DFT results

Crystal, System, Functional, Remark, Result
amorphous In-Zn-O with In:Zn = 5:1, "O atom (neighbours In at 2.05 Å (which has 5 O), In at 2.16 Å (5 O), Zn at 2.16 Å (5 O), Zn at 2.30 Å (4 O); 2.85 Å from the defect) at an O vacancy holding one H (charge +1; as H on metal; the missing O was bonded to 2 In and 1 Zn; nearest metals Zn at 1.9 Å, In at 2.2 Å, In at 2.5 Å, Zn at 3.2 Å and In at 3.2 Å)", r2SCAN ΔSCF, "not checked against measurements; a learned potential made the glass; without the cell's charged background, about 0.2 eV higher per unit of positive charge", "O 1s chemical shift in binding energy, referenced to the average of all O sites in the defect-free film -0.09 eV"
Al2O3/GaN(0001), O atom (bonded to 1 H at 0.98 Å and 2 Al at 1.85 to 1.89 Å; bonded to the added H; 5.1 Å into the amorphous Al2O3 from the interface at the N face (000-1) of GaN) at interstitial H (charge +1; 5.3 Å into the amorphous Al2O3 from the interface at the N face (000-1) of GaN) in a stack, r2SCAN ΔSCF on HSE06 geometries, atoms' shifts narrowly missed their lab check; one small model of the interface; the glass has partly ordered; includes a wider rearrangement of the stack, "E_B(O 1s, with defect) − E_B(O 1s, same atom without defect) 2.40 eV"